Calculated properties

## BiScO3 (R3c), on the lattice of BiFeO3
DFT-PBE results
lowest optical phonon at the zone centre (negative if imaginary): 93.66 cm⁻¹

## TaZrN2 (No. 174)
PET-MAD-S 1.6 (machine-learned potential) results
lowest optical phonon at the zone centre (negative if imaginary): 147.6 cm⁻¹

## Ta3Ti2C5 (No. 139)
PET-MAD-S 1.6 (machine-learned potential) results
lowest optical phonon at the zone centre (negative if imaginary): 79.41 cm⁻¹

## ordered Al0.25Ga0.75P (No. 215), (001)-plane biaxial strain: +1.2%
DFT-PBEsol results
lowest optical phonon at the zone centre (negative if imaginary): 96.99 cm⁻¹
mean electronic relative permittivity: 10.11
long-wavelength refractive index (mean over directions): 3.180

## FeCo3 (Pm-3m)
PET-OMat-S (machine-learned potential) results
lowest optical phonon at the zone centre (negative if imaginary): 189.9 cm⁻¹

## rhombohedral BiFeO3 (No. 161), pressure: 7.5 GPa
SevenNet-l3i5 (machine-learned potential) results
lowest optical phonon at the zone centre (negative if imaginary): 103.5 cm⁻¹

## Si-II, +1.5% uniaxial deformation along [110]
DFT-PBE results
lowest optical phonon at the zone centre (negative if imaginary): 137.2 cm⁻¹

## GeBiSbS4 (No. 119)
DFT-PBE results
lowest optical phonon at the zone centre (negative if imaginary): -160.7 cm⁻¹

## α-quartz SiO2 (P3221)
rigid-ion Morse (force field) results
lowest optical phonon at the zone centre (negative if imaginary): 166.2 cm⁻¹

## YGaAl4N6 (No. 8)
PET-MAD-S 1.6 (machine-learned potential) results
lowest optical phonon at the zone centre (negative if imaginary): 106.3 cm⁻¹

## Zn2PCl (P-4m2), on the lattice of Ni2PCl
DFT-PBE results
lowest optical phonon at the zone centre (negative if imaginary): -87.24 cm⁻¹

## SnGeSi4 (Imm2), -2.25% biaxial strain in the (001) plane
PET-OMat-S (machine-learned potential) results
lowest optical phonon at the zone centre (negative if imaginary): 74.46 cm⁻¹

## WPt3 (I4/mmm), -2.25% biaxial strain in the (001) plane, other dimensions held
EAM (force field) results
lowest optical phonon at the zone centre (negative if imaginary): 99.49 cm⁻¹

## Mg2Bi (Fm-3m)
DFT-PBE results
lowest optical phonon at the zone centre (negative if imaginary): 138.6 cm⁻¹

## NbMoN2 (P63/mmc)
PET-OMAD-S (machine-learned potential) results
lowest optical phonon at the zone centre (negative if imaginary): 131.9 cm⁻¹

## SbI3, atomically thin sheet
PW91 results
lowest optical phonon at the zone centre (negative if imaginary): 28.17 cm⁻¹

## MgZnO2 (Pmc21)
DFT-PBEsol results
lowest optical phonon at the zone centre (negative if imaginary): 97.94 cm⁻¹

## Ti3MoSi4 (No. 6)
PET-MAD-S 1.6 (machine-learned potential) results
lowest optical phonon at the zone centre (negative if imaginary): 165.2 cm⁻¹

## Na3PaF8 (No. 139), +2.4% uniaxial deformation along [001]
DFT-PBEsol results
lowest optical phonon at the zone centre (negative if imaginary): 41.84 cm⁻¹
mean electronic relative permittivity: 2.253
long-wavelength refractive index (mean over directions): 1.501
birefringence (extraordinary less ordinary index): -0.011

## anti-La2O3-type Mg3Sb2
PET-OMat-S (machine-learned potential) results
lowest optical phonon at the zone centre (negative if imaginary): 71.43 cm⁻¹

## anatase TiO2
DFT-PBE results
lowest optical phonon at the zone centre (negative if imaginary): 119.1 cm⁻¹

## Ta2CrMoP4 (No. 156)
PET-OMat-S (machine-learned potential) results
lowest optical phonon at the zone centre (negative if imaginary): 105.0 cm⁻¹

## t-Te
DFT-PBEsol results
lowest optical phonon at the zone centre (negative if imaginary): 78.08 cm⁻¹

## SrMg2As2 (P-3m1)
DFT-PBE results
lowest optical phonon at the zone centre (negative if imaginary): 103.3 cm⁻¹
mean electronic relative permittivity: 8.853